First-principles data

At the r²SCAN level, SrNi3Zn6 in R3m shows a states at the Fermi level per eV per atom of its element (Sr 4d) of 0.52, a states at the Fermi level per eV per atom of its element (Ni 3d) of 0.40 and a states at the Fermi level per eV per atom of its element (Zn 3d) of 0.007.

At the r²SCAN level, Ga3NO3 in No. 1 shows a mean Bader charge (Ga) of 1.88 e, a mean Bader charge (O) of -1.33 e and a mean Bader charge (N) of -1.65 e.

At the r²SCAN+rVV10 level, CsNi2Se3 in No. 164 shows a formation energy of -0.66 eV/atom.

According to r²SCAN+U, laihunite (Fe3O8Si2) has an electron mass (at 13° from a) of 10 m_e and an electron mass (at 13° from the normal to the ab plane) of 32 m_e.

At the r²SCAN+U level, Ca3NiO6Ti in No. 167 shows an electron mass (in the ab plane) of 30 m_e and an electron mass (along c) of 7.1 m_e.

According to r²SCAN+rVV10, C14H9NOS in P21 has an electrons per atom (filled shells, N 2p) of 3.5, a band centre from the valence band top (filled shells, N 2p) of -3.22 eV, an electrons per atom (filled shells, S 3p) of 3.9 and a band centre from the valence band top (filled shells, S 3p) of -2.38 eV.

At the r²SCAN+rVV10 level, Cl5Na2Y in No. 63 shows a computed least direct gap of 5.10 eV.

According to r²SCAN+rVV10, AgBrTe in No. 11 has an electron mass (along b) of 0.14 m_e, an electron mass (at 13° from c) of 0.23 m_e and an electron mass (at 13° from the normal to the bc plane) of 1.6 m_e.